DFT results

r2SCAN, static, by perturbation theory run on rhombohedral PZT 50/50 (No. 146) finished: powder average of the second-order non-linear coefficient d at zero frequency = 7.89 pm/V, maximum static SHG coefficient for parallel polarizations = 14.01 pm/V